| formula | symmetry | system | method | remark | result |
|---|---|---|---|---|---|
| TiHf2NbC4 | P2/m, monoclinic | neutral antisite Hf on the Nb sublattice, 32-atom supercell, referenced to the pure elements | HSE | doubtful: it includes the strain energy of another functional's geometry | formation energy -0.50 eV |
| PdBiS | P213, cubic | I-on-S substitution, on 1 of 8 sublattice sites | r2SCAN+SOC | - | density of states within about 0.4 eV of the Fermi level 0.372 states/eV per atom |
| (100) BaNb2O6 surface | Pbam, orthorhombic | 12.1 Å slab | HSE | - | surface energy 0.69 J/m² |
| Li4Zn2SiGeS8 | C2, monoclinic | - | DD-RSH-CAM | - | calculated band gap 4.79 eV |
| Cr3Ni5 | Cmmm, orthorhombic | neutral Cr monovacancy (next to 2 Cr and 10 Ni), supercell size: 32 atoms | r²SCAN | - | mean outward shift of the defect site's first shell of neighbours -0.046 Å; largest shift of a host atom 0.234 Å |
| Zr3W3Al2C4 | P-3m1 | neutral Al-on-C antisite (site 1 of 2), 48-atom cell, from the pure elements | GGA-PBEsol | - | formation energy 5.16 eV |
| Ta2NiPd11Al2 | I4/mmm, tetragonal | - | PET-OMat-S (machine-learned potential) | - | formation energy -0.58 eV per atom |
| (001) cubic Zr2C surface | - | 4.7 Å slab | DFT-LDA | doubtful: the gap is so narrow that the bands may be crossed or inverted | calculated smallest direct gap 0.093 eV |
| YZr3C2S2 | P3m1, trigonal | P-on-C substitution (next to 6 Zr), on 1 of 8 sublattice sites | r²SCAN | - | lattice constant a 3.523 Å; lattice constant c 12.43 Å; mean distance from the doped site to its 6 nearest neighbours 2.524 Å; change in volume per atom 2.481 % |
| GaAl2N3 | C2/m, monoclinic | O-on-N substitution (site 1 of 4), on 1 of 18 sublattice sites | r²SCAN | - | lattice constant a 12.72 Å; lattice constant b 2.910 Å; lattice constant c 5.843 Å; mean distance from the doped site to its 6 nearest neighbours 2.129 Å; change in volume per atom 1.677 % |
| CdGa5Al5O16 | Cm, monoclinic | - | GGA-PBEsol | - | calculated widest gap near the Fermi level 2.517 eV; calculated gap between filled and empty levels 2.517 eV |
| Pd3Se | Cmcm | (100) surface, 3.8 Å film | HISS | doubtful: it includes the strain energy of another functional's geometry | surface energy 1.24 J/m² |
| LaMn2Rh3 | P6/mmm | neutral La-on-Mn antisite, 36-atom cell | r2SCAN+rVV10 | - | density of states within about 0.4 eV of the Fermi level 0.618 states/eV per atom; spin polarisation near the Fermi level 12.74 %; net spin moment of the cell 42.05 μB; largest spin moment on one atom 3.734 μB |
| K2NbRuO6 | Fm-3m, cubic | neutral O monovacancy, 30-atom supercell, referenced to the pure elements | HSE | doubtful: it includes the strain energy of another functional's geometry | formation energy 1.83 eV |
| SrZnO2 | R-3m, rhombohedral | P-on-O substitution, on 1 of 14 sublattice sites | GGA-PBEsol | - | substitution energy 5.05 eV |
| Y3CuAl3Si2 | P31m, trigonal | Cd-on-Al substitution, on 1 of 9 sublattice sites | r2SCAN+SOC | - | density of states within about 0.4 eV of the Fermi level 0.396 states/eV per atom |